Q: What does DFT-r2SCAN give for vanadium (V, which isn't a vacancy) on Al's site in wurtzite AlN [P63mc] (net spin 2 μB at charge 0 and 3 μB at charge -1)?
A: The mass-weighted displacement ΔQ between the charge states (0/-1) is 0.86 amu^½ Å and the largest displacement of an atom between the charge states (0/-1) is 0.10 Å.

Task: estimate the DFT-r2SCAN result for the La_Ca–La_Ca complex in fluorite calcium fluoride (most stable configuration of each charge state) (remark: the spin is unsure; not checked against measurements).
Answer: transition level above valence band (+1/0) 6.78 eV, pressure coefficient of the transition level's height above the valence band (+1/0) 13 meV/GPa and pressure coefficient of the transition level's depth below the conduction band (+1/0) 54 meV/GPa

Task: estimate the DFT-HSE06 result for Si_Ge in Ge₄SeS₃ [P-1, #2] (ordered-alloy cell, site 2i, S coordination number 3, mean interatomic distance to these S atoms 2.44 Å) (remark: a charge may not be stable).
Answer: transition level above valence band (+2/+1) 0.00 eV, transition level below conduction band (+2/+1) 1.63 eV, transition level above valence band (+1/0) 0.09 eV and transition level below conduction band (+1/0) 1.54 eV

Task: estimate the RPBE//r²SCAN+rVV10 result for the etch step *Zr + *OH + HBr(g) → *Zr-Br + H2O(g) (HBr turning OH into H2O; once the site has reacted with 1 HBr) on bare monoclinic ZrO2(001) (1.07 nm² cell) (remark: not checked against measurements; a lower path may exist; the barrier may be largely the molecule's release from another site; the path doesn't form the gaseous product; the surface is metastable, as it has a lower form).
Answer: activation barrier (from the adsorbed state) 0.70 eV and transition-state energy (relative to the separated reactants) 0.82 eV

Q: What does DFT-r2SCAN give for a Zn atom (bonded to 4 O; 3.60 Å from the defect) at an O vacancy holding one H (charge +1; as H on metal; the missing O was bonded to 2 Ga and 1 Zn; nearest metals Zn at 1.9 Å, Ga at 2.0 Å, Ga at 3.1 Å, Zn at 3.3 Å and Zn at 3.5 Å) in non-crystalline Ga-Zn oxide of metal composition Ga:Zn = 1:1 (remark: such values missed their lab check; a learned potential made the glass)?
A: The quadrupole coupling C_Q of ⁶⁷Zn is 25.3 MHz and the field-gradient asymmetry η is 0.63.

Q: What does optB86b-vdW on r²SCAN geometries give for vacancy-mediated migration of silver in niobium [Im-3m, #229] (substituting for Nb, as a complex with a vacant Nb site) (remark: the same calculation in r2SCAN missed its lab check on differences between solutes)?
A: The activation energy of diffusion with equilibrium vacancies is 3.46 eV and the activation energy of diffusion at a fixed vacancy concentration is 0.65 eV.

Task: estimate the ωB97M-V/SMD//B3LYP-D4 result for the first intermediate in the aqueous oxidation of the Si-Si bond of Si(OH)3-Si(GeH3)3 (a cluster model of SiGe) by peracetic acid (3 further explicit waters, etchant at 1 mol/L, multistep oxidation; at this point: adduct).
Answer: Si-Si Wiberg bond order (bond to the leaving group) 0.78, intrinsic atomic orbital charge on the central Si 1.57 e and intrinsic atomic orbital charge on the leaving Si -0.13 e

Task: estimate the DLPNO-CCSD(T)/CBS//B3LYP-D4 plus ωB97M-V/SMD solvation result for the aqueous cleavage of the Si-H bond of SiH3-H by acid hydrolysis with H3O⁺ (3 further explicit waters, etchant at 1 mol/L, direct path with no adduct) (remark: this method missed its lab check; probably too high, as the hydronium must stay beside the bond).
Answer: Gibbs energy barrier at 25 °C (largest rise from the reactants or any minimum reached first) 137.9 kJ/mol and log10 of the Eyring rate per bond in s⁻¹ (25 °C, 1 mol/L of etchant) -11.4

Q: What does ωB97X-D3(BJ) give for the SiF₄ + (CH₃)₃CNH₂ → SiF₃NHC(CH₃)₃ + HF protolysis transition state in the gas phase (reaction path with 2S+1 = 1)?
A: The H-F distance (forming bond) is 1.15 Å and the H-F Mayer bond order (forming bond) is 0.50.

Q: What does DFT-HSE06 give for interstitial O near the interface of amorphous SiO2 on amorphous InGaZnO4 (model 2) (6.3 Å into the amorphous InGaZnO4 from interface 2, bonded to 1 Ga + 1 In + 1 Zn at charge +2, bonded to 1 Ga + 1 In + 1 Zn at charge -2) (remark: one site in one model; a metastable level; the glass itself may hold the carrier; the defect moves or rebonds away from this site; its depth differs with its charge; this method missed its lab check)?
A: The transition level above valence band of amorphous InGaZnO4 (0/-1) is 2.09 eV, the transition level below conduction band of amorphous InGaZnO4 (0/-1) is 0.53 eV, the transition level above valence band of amorphous SiO2 (0/-1) is 2.85 eV and the transition level below conduction band of amorphous SiO2 (0/-1) is 4.63 eV.

Q: What does rev-vdW-DF2 give for the band of the Ga-O stretch of O bonded to Ga and Si (mixed with the antisymmetric Si-Cl stretch of Cl bonded to Si; the lower in wavenumber of 2 such; one mode per cell) at the reacting site after the step O-H* + O-Si(SiCl3)Cl2* → (O)2Si(SiCl3)Cl* + HCl (earlier: Si2Cl6 binds at O-H and loses Cl as HCl; SiCl3 = trichlorosilyl) on a-InGaZnO₄ surface at a coverage of 6.9 OH/nm² (slab model with a cell area of 1.2 nm²) (remark: not checked against measurements; one small patch, and a learned potential made the glass; the product may have lower forms)?
A: The infrared intensity (per cell, field normal to the surface) is 14 km/mol.

Q: What does HSE06 on r²SCAN+rVV10 geometries give for wurtzite AlN alloyed with Ga and Lu at 8.33% and 8.33% of the cation sites, respectively (unstressed, one Al₄₀Ga₄Lu₄N₄₈ SQS, +P to −P along the lowest unconstrained path located, 48 f.u. switched)?
A: The calculated band gap (at the transition state) is 4.46 eV.

Q: What does r²SCAN+rVV10 give for the band of the wag of CH2 bonded to C and N (one mode per cell) at the reacting site after the step (O)2Hf(NEtMe)2* + H2O → (O)2Hf(NEtMe)(OH)* + HNEtMe (earlier: Hf(NEtMe)4 binds at O-H and loses NEtMe as HNEtMe, then the grafted group loses NEtMe as HNEtMe to another O-H) on a-SiO₂ surface at a coverage of 4.1 OH/nm² (slab model with a cell area of 1.5 nm²) (remark: such values missed their lab check in r2SCAN+rVV10; one small patch, and a learned potential made the glass; the product may have lower forms)?
A: The harmonic wavenumber is 1366 cm-1.

Q: What does LAK on r²SCAN geometries give for a metal with a share of the trapped electrons at an O vacancy (charge 0) in amorphous oxide with a metal composition of In:Ga:Zn = 10:1:1 (remark: such values missed their lab check, which had only other elements; a learned potential made the glass; some sites may ionize in a larger cell; some sites include a lasting rearrangement of the glass)?
A: The size of the quadrupole coupling C_Q of ¹¹⁵In (mean over 42 sites where that is In) is 201 MHz, the size of the quadrupole coupling C_Q of ¹¹⁵In (lowest of 42 sites where that is In) is 60 MHz, the size of the quadrupole coupling C_Q of ¹¹⁵In (highest of 42 sites where that is In) is 362 MHz, the scatter (1σ) of the size of the quadrupole coupling C_Q of ¹¹⁵In (over 42 sites where that is In) is 79 MHz, the size of the quadrupole coupling C_Q of ¹¹⁵In (mean over the 7 sites where it's bonded to 3 O) is 282 MHz and the size of the quadrupole coupling C_Q of ¹¹⁵In (mean over the 24 sites where it's bonded to 4 O) is 191 MHz.

Task: estimate the DFT-r2SCAN result for an O atom (bonded to 2 In and 2 Zn; 3.01 Å from the defect) at an O vacancy (charge 0; the missing O was bonded to 1 In and 3 Zn; nearest metals Zn at 1.6 Å, Zn at 1.8 Å, Zn at 1.8 Å, In at 2.6 Å and Zn at 3.1 Å) in non-crystalline In-Zn oxide of metal composition In:Zn = 1:3 (remark: not checked against measurements; a learned potential made the glass; with the core hole its sign may differ).
Answer: initial-state O 1s binding-energy shift (relative to its element's mean in the defect-free film) 0.22 eV and initial-state O 1s binding-energy shift (relative to the same atom without the defect) -0.09 eV

Q: What does CCSD(T)//ωB97X-D3(BJ) give for the gas-phase dissociative ionization e⁻ + CoCp(NH3) → CoCp + NH3⁺ + 2 e⁻ (remark: not checked against measurements; some of this molecule's thresholds have a large triples correction)?
A: The thermochemical threshold energy at 0 K is 11.55 eV.